[r2SCAN+rVV10 with HSE06 band edges] Sc2TeS2 (Immm), N on Te's site: transition level ε(0/−) measured from the VBM = 0.01 eV, transition level ε(0/−) measured down from the CBM = 1.52 eV
[r2SCAN+rVV10 with HSE06 band edges] CdZnTe2 (P-4m2), Te-on-Cd antisite defect (Te(Cd)): transition level ε(2+/+) measured from the VBM = 0.13 eV, transition level ε(2+/+) measured down from the CBM = 1.69 eV, transition level ε(+/0) measured from the VBM = 0.46 eV, transition level ε(+/0) measured down from the CBM = 1.36 eV, transition level ε(0/−) measured from the VBM = 1.36 eV, transition level ε(0/−) measured down from the CBM = 0.46 eV
[r2SCAN with HSE06 band edges] Hf2N2S (P-3m1), S-site F (F(S)): transition level ε(+/0) measured from the VBM = 1.75 eV, transition level ε(+/0) measured down from the CBM = 0.01 eV
[r2SCAN with HSE06 band edges] SrBiO2Br (Cmcm), O-site F (F(O)) (remark: further charges may be stable): transition level ε(+/0) measured from the VBM = 3.03 eV, transition level ε(+/0) measured down from the CBM = 1.23 eV
[HSE06 hybrid DFT] BaCu2Se2 (Pnma), missing Se atom (v(Se)), multiplicity 4, Wyckoff letter c, fractional position 0.34, 0.25, 0.46: transition level ε(2+/0) measured from the VBM = 0.43 eV, transition level ε(2+/0) measured down from the CBM = 1.26 eV, transition level ε(0/−) measured from the VBM = 1.45 eV, transition level ε(0/−) measured down from the CBM = 0.23 eV
[HSE06 hybrid DFT] 2H-MoSe2, H interstitial defect (H(i)) (remark: The perfect crystal gains by a distortion that a defect or a carrier set off in another calculation, so it is probably unstable at 0 K, and these numbers are for the undistorted form): transition level ε(+/0) measured from the VBM = 0.95 eV, transition level ε(+/0) measured down from the CBM = 0.53 eV
[HSE06 hybrid DFT] BaCa5Te6 (C2/m), Te-site N (N(Te)), 8j site at (0.24, 0.33, 0.74): transition level ε(2+/+) measured from the VBM = 0.26 eV, transition level ε(2+/+) measured down from the CBM = 2.00 eV, transition level ε(+/−) measured from the VBM = 0.62 eV, transition level ε(+/−) measured down from the CBM = 1.64 eV
[HSE06 hybrid DFT] Ca(N3)2 (Fddd), H interstitial defect (H(i)): transition level ε(+/0) measured from the VBM = 2.19 eV, transition level ε(+/0) measured down from the CBM = 2.58 eV, transition level ε(0/−) measured from the VBM = 3.33 eV, transition level ε(0/−) measured down from the CBM = 1.44 eV
[r2SCAN with HSE06 band edges] Ca3Al2O6 (I4/mmm), H interstitial defect (H(i)): transition level ε(+/−) measured from the VBM = 1.65 eV, transition level ε(+/−) measured down from the CBM = 2.56 eV
[DD-RSH-CAM] M'-LuTaO4, Ta self-interstitial (Ta(i)): transition level ε(5+/4+) measured from the VBM = 3.72 eV, transition level ε(5+/4+) measured down from the CBM = 3.23 eV, transition level ε(4+/3+) measured from the VBM = 3.80 eV, transition level ε(4+/3+) measured down from the CBM = 3.16 eV, transition level ε(3+/2+) measured from the VBM = 4.33 eV, transition level ε(3+/2+) measured down from the CBM = 2.62 eV
[HSE06 hybrid DFT] Cd3BeS4 (P-43m), missing Be atom (v(Be)) (remark: further charges may be stable): transition level ε(4+/2+) measured from the VBM = 0.22 eV, transition level ε(4+/2+) measured down from the CBM = 2.53 eV, transition level ε(2+/0) measured from the VBM = 0.97 eV, transition level ε(2+/0) measured down from the CBM = 1.79 eV, transition level ε(0/2−) measured from the VBM = 1.05 eV, transition level ε(0/2−) measured down from the CBM = 1.71 eV
[HSE06 hybrid DFT] Zn5SeS4 (I-4m2), Se-site F (F(Se)): transition level ε(+/−) measured from the VBM = 2.26 eV, transition level ε(+/−) measured down from the CBM = 0.79 eV
[HSE06 hybrid DFT] Rb2Hg2SnTe4 (C2/m), Hg-site La (La(Hg)): transition level ε(+/0) measured from the VBM = 0.75 eV, transition level ε(+/0) measured down from the CBM = 0.00 eV
[HSE06 hybrid DFT] bromellite (BeO), pair made of a missing Be atom and a missing O atom (v(Be)–v(O)): transition level ε(2+/+) measured from the VBM = 0.69 eV, transition level ε(2+/+) measured down from the CBM = 8.89 eV, transition level ε(+/0) measured from the VBM = 1.33 eV, transition level ε(+/0) measured down from the CBM = 8.25 eV, transition level ε(0/−) measured from the VBM = 5.53 eV, transition level ε(0/−) measured down from the CBM = 4.05 eV
[DD-RSH-CAM] Y3IrO6 (R-3), Zr on Y's site: transition level ε(+/0) measured from the VBM = 3.06 eV, transition level ε(+/0) measured down from the CBM = 2.23 eV
[r2SCAN with HSE06 band edges] Li4Ca2MgSi2N6 (C2/m), Si-site Al (Al(Si)) (remark: further charges may be stable): transition level ε(0/−) measured from the VBM = 0.94 eV, transition level ε(0/−) measured down from the CBM = 3.65 eV